First-principles data

Crystal	Symmetry	Case	Functional	Remark	Result
the gas-phase oxidative addition Ir(acac)(cod) + CH3CH2I → Ir(C2H5)(acac)(cod)I	-	acac: acetylacetonate, cod: 1,5-cyclooctadiene	ωB97M-V//ωB97X-D3(BJ)	-	Eckart tunneling factor at the highest transition state (100 °C) 1.1; Eckart tunneling factor at the highest transition state (200 °C) 1.1; Eckart tunneling factor at the highest transition state (300 °C) 1; Eckart tunneling factor at the highest transition state (400 °C) 1
amorphous InGaZnO_x (In/Ga/Zn molar ratio 2/3/1)	-	O atom (bonded to 2 In and 1 Ga; 2.93 Å from the defect) at an O vacancy with one H 3.0 Å away (charge -1; as H on metal; the missing O was bonded to 2 Ga and 1 Zn; the metals nearest to the vacant site are Zn at 1.8 Å, In at 2.0 Å, In at 2.5 Å, Ga at 3.3 Å and Ga at 3.5 Å)	LAK on r2SCAN geometries	such values missed their lab check; a learned potential made the glass; metals trap two of the electrons, and in HSE06 such forms are almost never as stable as charge +1; includes a lasting rearrangement of the glass	quadrupole coupling C_Q of ¹⁷O 4.12 MHz
ordered Mg$_{0.5}$Zn$_{0.5}$O	Pmc2$_{1}$	silver atom occupying a magnesium lattice site, an ordered alloy	DFT-r2SCAN	-	distance from the Ag atom to its nearest neighbour, O (charge +1) 2.13 Å; displacement of the Ag atom from the lattice site (charge +1) 0.10 Å; distance from the Ag atom to its nearest neighbour, O (charge 0) 2.11 Å; displacement of the Ag atom from the lattice site (charge 0) 0.30 Å; distance from the Ag atom to its nearest neighbour, O (charge -1) 2.30 Å; displacement of the Ag atom from the lattice site (charge -1) 0.23 Å
clean monoclinic HfO$_{2}$(001)	-	ordered monolayer of the sulfonic acid C10H5F17O3S (R-SO3H → RSO3* + H*, R = 1H,1H,2H,2H-perfluorodecyl, H* on a surface anion), 2.53 molecules per nm², 2 per cell	optB88-vdW on rev-vdW-DF2 geometries	not checked against measurements; the surface may rebuild to a lower form; includes a rearrangement of the surface	reaction energy per molecule (from the uncoated surface and the gas, negative if favourable) -4.23 eV
the reaction Al(CH3)2Cl* → Al(CH3)Cl* + CH3* on Al/Ni-terminated NiAl(110) precovered with 22.4 Ni per nm²	-	0.94 nm² cell	harmonic transition-state theory on optB88-vdW//rev-vdW-DF2	the same calculation in rev-vdW-DF2 missed its lab check on clean surfaces' barriers; the surface itself rearranges; may be too fast, as any rise to the separated fragments isn't counted	log10 of the reaction probability per collision from the gas (300 °C) 0.0
MoS$_{2}$ (2H polytype, P63/mmc) containing 7.7×10²⁰ Os atoms per cm³ on 4.17% of its Mo lattice sites	-	bulk layered crystal, periodic array of neutral dopants, at the undoped r2SCAN+rVV10 lattice, site symmetry mm2, no spin-orbit coupling	TASK on r2SCAN+rVV10 geometries	not checked against measurements	computed mean energy of the second-lowest impurity band in the gap (above the valence band edge) 1.22 eV; computed bottom of the second-lowest impurity band in the gap (above the valence band edge) 1.02 eV; computed top of the second-lowest impurity band in the gap (above the valence band edge) 1.33 eV; filling of the second-lowest impurity band in the gap 0.0 %; share on Os of the second-lowest impurity band in the gap 24 %; share on Os's neighbors of the second-lowest impurity band in the gap 11 %
gas-phase ion-pair formation e⁻ + BCl2(NMe2) → BCl2⁻ + NMe2⁺ (rearranged) + e⁻	-	-	CCSD(T)//ωB97X-D3(BJ)	not checked against measurements	thermochemical threshold energy at 0 K 9.70 eV
a-InZnO (In:Zn = 2:1)	-	O atom (of a hydroxyl; neighbours In at 2.13 Å (which has 5 O), Zn at 2.25 Å (4 O), In at 2.28 Å (6 O); H at 1.018 Å; 1.02 Å from the defect) at interstitial H (charge +1; as a hydroxyl; nearest metals In at 2.5 Å, In at 2.6 Å, Zn at 2.7 Å, In at 2.8 Å and Zn at 2.9 Å)	DFT-r2SCAN	such values missed their lab check; a learned potential made the glass; the sign means little, as η is near 1	quadrupole coupling C_Q of ¹⁷O 3.45 MHz; field-gradient asymmetry η 0.80
hydrogenated a-Si containing 10 atomic percent hydrogen (represented by H$_{12}$Si$_{108}$)	-	one Xe atom, at one cell's bottleneck, in a ring of 12 Si atoms, centred 2.44 Å from the nearest atom of the undisturbed glass, closest contact Xe to Si 2.78 Å	r2SCAN+rVV10	a learned potential made the glass; one of the path's saddles is unconfirmed, so the barrier may be too low; a lower path may be missing	length of the hop over the barrier 4.7 Å; largest net move of an atom of the glass in the hop over the barrier 0.7 Å; barrier of that single hop from its shallower side (at coarser settings) 1.03 eV; barrier of that single hop from its deeper side (at coarser settings) 1.96 eV
(101) surface of α-cristobalite SiO$_{2}$ with 4.9 Q³ silanols/nm²	-	band of the antisymmetric C-H stretch of CH3 bonded to Si (4 modes per cell) at the reacting site after the step O-H* + SiMe3(NEt2) → O-SiMe2(NEt2)* + CH4, 1.6 nm² cell	DFT-PBEsol	such values missed their lab check in r2SCAN+rVV10; the product may have lower forms	harmonic wavenumber (intensity-weighted mean) 3042 cm-1
AlN	-	pair made of a calcium atom occupying an aluminum lattice site and a germanium atom occupying an aluminum lattice site, charge +1, spin 1/2, about C1 symmetry, nucleus: Ca with 5 N at 2.17 to 2.90 Å, part of the defect, 2.21 Å from the atom with the most spin	DD-PBE0 on HSE06 geometries	-	quadrupole coupling eQVzz/h of ⁴³Ca -3.43 MHz; net spin on the atom (in its Voronoi cell) 0.049 electrons
zinc blende Si$_{0.5}$Ge$_{0.5}$	F-43m	manganese atom occupying a silicon lattice site, an ordered alloy, charge 0, spin 3/2, about C3v symmetry, nucleus: Si with 4 Ge at 2.37 to 2.40 Å, 4.01 Å from the atom with the most spin, mean of 3 alike	PBEsol on HSE06 geometries	may be spin-contaminated; sensitive to the k-mesh; the isotropic part lacks core polarization	isotropic ²⁹Si hyperfine coupling a -8.96 MHz; axial ²⁹Si hyperfine coupling b (A∥ = a + 2b) -0.98 MHz
Ge4SeS3	P-1	Sc on Ge's site, an ordered alloy, on the 2i site with 3 S neighbours at a mean 2.44 Å	DD-RSH-CAM	a further charge may be stable; this method missed its lab check	highest stable charge 1 e; lowest stable charge 0.00 e
amorphous InGaZnO_x (In/Ga/Zn molar ratio 4/1/1)	-	O atom (bonded to 4 In; 3.66 Å from the defect) at an O vacancy holding one H (charge -1; as H on metal; the missing O was bonded to 4 In; nearest metals In at 1.9 Å, In at 1.9 Å, In at 2.2 Å, In at 2.7 Å and In at 3.9 Å)	DFT-r2SCAN	such values missed their lab check; a learned potential made the glass; it may ionize in a larger cell; metals trap two of the electrons, and in HSE06 such forms are almost never as stable as charge +1; the sign means little, as η is near 1	quadrupole coupling C_Q of ¹⁷O -1.73 MHz; field-gradient asymmetry η 0.96
aluminum adatom on gold (100)	-	-	transition-state theory on RPBE with r2SCAN+rVV10's prefactor	the same calculation in r2SCAN+rVV10 missed its lab check on barriers	rate per path of hopping in the easiest direction (25 °C) 0.057 s⁻¹; rate per path of hopping in the easiest direction (100 °C) 39 s⁻¹; rate per path of hopping in the easiest direction (250 °C) 65000 s⁻¹; rate per path of hopping in the easiest direction (400 °C) 4e+06 s⁻¹
Ru(dmbd)(CO)3 adsorbed on Al-terminated RuAl(100) precovered with 6.2 CH3 per nm²	-	1.61 nm² cell, dmbd: 2,3-dimethylbutadiene	optB88-vdW//rev-vdW-DF2	the same calculation in rev-vdW-DF2 missed its lab check on clean surfaces	adsorption energy (negative if bound) -0.87 eV